First-principles data

otherwise clean Si0.25Ge0.75(001)-2×1, reaction H* + H* → H2(g) (recombinative desorption) at neighbouring atoms of two dimers in one row (Si-H and Si-H), 2.51 nm² cell by r2SCAN+rVV10 (remark: one random arrangement of the alloy) => R(H-H) in the transition-state geometry, new bond 0.91 Å, transition-state interatomic distance of the Si–H bond broken in the reaction, smaller of two values 1.92 Å, TS bond length of the longer of the two Si–H bonds that are cleaved 1.99 Å, lower bound on the magnitude of the imaginary frequency at the transition state 357 1/cm
otherwise clean Si(001)-(2×1) with one subsurface Ga atom directly below the reaction site, reaction H* + H* → H2(g) (recombinative desorption) at neighbouring atoms of two dimers in one row (Si-H and Si-H), periodic surface cell, 2.36 nm² by r2SCAN+rVV10 (remark: a bare dimer is flat rather than buckled in some state) => R(H-H) in the transition-state geometry, new bond 0.80 Å, transition-state interatomic distance of the Si–H bond broken in the reaction, smaller of two values 2.27 Å, TS bond length of the longer of the two Si–H bonds that are cleaved 2.28 Å, lower bound on the magnitude of the imaginary frequency at the transition state 302 1/cm
hydrogen-terminated Ge(001)-2×1 surface, in-plane strain −1.5% (positive = tensile), reaction H* + H* → H2(g) (recombinative desorption; both atoms leave one Ge atom) with both atoms from the first of two neighbouring top atoms that aren't dimerised (GeH-H and GeH-H), periodic surface cell, 2.48 nm² by r2SCAN+rVV10 => R(H-H) in the transition-state geometry, new bond 1.24 Å, transition-state interatomic distance of the Ge–H bond broken in the reaction, smaller of two values 1.60 Å, TS bond length of the longer of the two Ge–H bonds that are cleaved 1.71 Å, lower bound on the magnitude of the imaginary frequency at the transition state 1126 1/cm
amorphous Si2N2O with 1.7 NH2, 3.4 OH and 3.4 NH per nm², reaction O-H* + Si2H6 → O-SiH2(SiH3)* + H2, 1.18 nm² cell by r2SCAN+rVV10 (remark: one patch of a glass that a learned potential made; the slab has a lower form) => H-H separation at the saddle point (bond formed in the reaction) 1.27 Å, d_TS(Si–O) of the bond formed in the reaction 1.79 Å, O–H separation at the saddle point for the bond that breaks 1.07 Å, Si–H separation at the saddle point for the bond that breaks 1.86 Å, lower bound on ν_imag of the transition state 845 1/cm, zero-point energy difference between the transition state and the separated reactants -0.07 eV
otherwise clean Si(001)-2×1 with one Sb atom occupying the closest equivalent top site that is not bonded to the site, reaction H* + H* → H2(g) (recombinative desorption) at the two atoms of one dimer (Si-H and Si-H), periodic surface cell, 2.36 nm² by r2SCAN+rVV10 => R(H-H) in the transition-state geometry, new bond 0.97 Å, transition-state interatomic distance of the Si–H bond broken in the reaction, smaller of two values 1.68 Å, TS bond length of the longer of the two Si–H bonds that are cleaved 2.08 Å, lower bound on the magnitude of the imaginary frequency at the transition state 868 1/cm
α-cristobalite SiO2(101) with 4.9 single silanols per nm², reaction O-SiH(NMe2)2* + H → O-Si(NMe2)2* + H2 (hydrogen abstraction by a radical; following O-H* + SiH(NMe2)3 → O-SiH(NMe2)2* + HNMe2; the grafted Si is bonded to one O of the surface), 1.63 nm² cell by r2SCAN+rVV10 => R(H-H) in the transition-state geometry, new bond 1.22 Å, R(Si-H) in the transition-state geometry, bond broken 1.58 Å, lower bound on the magnitude of the imaginary frequency at the transition state 583 1/cm
AlN (0001) face covered with adsorbed hydrogen, reaction NH3(g) + H* → NH2* + H2(g) (exchange with a surface group; the molecule's H atom bonds to the surface group's H atom, and the rest of the molecule stays on the surface) at a surface Al atom, 75% H coverage of the top-layer atoms, lateral cell area 1.00 nm² by r2SCAN+rVV10 => R(H-H) in the transition-state geometry, new bond 0.77 Å, R(N-H) in the transition-state geometry, bond broken 2.19 Å, R(Al-H) in the transition-state geometry, bond broken 2.03 Å, lower bound on the magnitude of the imaginary frequency at the transition state 135 1/cm
amorphous Al2O3 with 7.2 OH per 100 Å² of surface, reaction O-H* + SiHCl3 → O-SiCl3* + H2, simulation cell cross-section 1.11 nm² by r2SCAN+rVV10 (remark: one patch of a glass that a learned potential made; other bonds change too; the slab has a lower form) => H-H separation at the saddle point (bond formed in the reaction) 0.92 Å, d_TS(Si–O) of the bond formed in the reaction 1.65 Å, O–H separation at the saddle point for the bond that breaks 1.32 Å, Si–H separation at the saddle point for the bond that breaks 1.73 Å, lower bound on ν_imag of the transition state 515 1/cm
clean (100)-oriented TiN surface, reaction H2 → H* + H* (on the surface's metal atoms), simulation cell cross-section 1.16 nm² by r2SCAN+rVV10 => H-H separation in the transition state, bond broken in the reaction 1.40 Å, lower bound on ν_imag of the transition state 864 1/cm, zero-point energy difference between the transition state and the separated reactants -0.01 eV
hydrogen-covered silicon (001)-2×1 surface containing rebonded SB steps, reaction H* + H* → H2(g) (recombinative desorption) at the two atoms of the upper terrace's last dimer (Si-H and Si-H), periodic surface cell, 4.73 nm² by r2SCAN+rVV10 (remark: a bare dimer is flat rather than buckled in some state) => R(H-H) in the transition-state geometry, new bond 0.92 Å, transition-state interatomic distance of the Si–H bond broken in the reaction, smaller of two values 1.72 Å, TS bond length of the longer of the two Si–H bonds that are cleaved 2.18 Å, lower bound on the magnitude of the imaginary frequency at the transition state 683 1/cm
otherwise clean Si(001)-2×1, with one Sn atom just under the site, reaction H* + H* → H2(g) (recombinative desorption) at neighbouring atoms of two dimers in one row (Si-H and Si-H), 2.36 nm² cell by r2SCAN+rVV10 => R(H-H) in the transition-state geometry, new bond 0.86 Å, transition-state interatomic distance of the Si–H bond broken in the reaction, smaller of two values 1.93 Å, TS bond length of the longer of the two Si–H bonds that are cleaved 2.06 Å, lower bound on the magnitude of the imaginary frequency at the transition state 284 1/cm
2×1 reconstruction of the Si0.5Ge0.5 (100) surface terminated with one hydrogen per dimerized atom, reaction Ge-H* + GeH4 → Ge-GeH3* + H2, simulation cell cross-section 1.22 nm² by r2SCAN+rVV10 (remark: one random arrangement of the alloy) => H-H separation at the saddle point (bond formed in the reaction) 0.81 Å, Ge-Ge separation at the saddle point (bond formed in the reaction) 3.78 Å, Ge-H interatomic distance at the TS geometry (shorter of two bonds broken in the reaction) 2.08 Å, germanium–hydrogen distance in the transition state for the longer of the two such bonds broken in the reaction 2.28 Å, lower bound on ν_imag of the transition state 389 1/cm, zero-point energy difference between the transition state and the separated reactants 0.00 eV
GaN (0001) face covered with adsorbed hydrogen, reaction H2O(g) + H* → OH* + H2(g) (exchange with a surface group; the molecule's H atom bonds to the surface group's H atom, and the rest of the molecule stays on the surface) at a surface Ga atom, 75% H coverage of the top-layer atoms, lateral cell area 1.05 nm² by r2SCAN+rVV10 (remark: the saddle covers only part of the step) => R(H-H) in the transition-state geometry, new bond 0.75 Å, R(O-H) in the transition-state geometry, bond broken 2.36 Å, R(Ga-H) in the transition-state geometry, bond broken 2.56 Å, lower bound on the magnitude of the imaginary frequency at the transition state 136 1/cm
otherwise H-terminated 4H-SiC(0001), reaction SiH3* + H* → SiH2* + H2(g) (elimination from an adsorbed fragment; the group's H leaves with the other site's H, and its Si atom bonds to that site) at two neighbouring top atoms (Si-SiH3 and Si-H), slab area 0.98 nm² per cell by r2SCAN+rVV10 => H-H distance at the transition state (a bond that the reaction forms) 0.94 Å, Si-Si distance at the transition state (a bond that the reaction forms) 3.00 Å, Si-H distance at the transition state (a bond that the reaction breaks, shorter of two) 1.81 Å, Si-H distance at the transition state (a bond that the reaction breaks, longer of two) 2.21 Å, transition-state ν_imag (lower bound) 1060 1/cm
otherwise clean GaN(10-10), with one In atom in the nearest like top site that isn't bonded to the site, reaction H* + H* → H2(g) (recombinative desorption) at two bonded surface atoms (Ga-H and N-H), periodic surface cell, 1.32 nm² by r2SCAN+rVV10 => R(H-H) in the transition-state geometry, new bond 0.94 Å, R(Ga-H) in the transition-state geometry, bond broken 1.90 Å, R(N-H) in the transition-state geometry, bond broken 1.55 Å, lower bound on the magnitude of the imaginary frequency at the transition state 1195 1/cm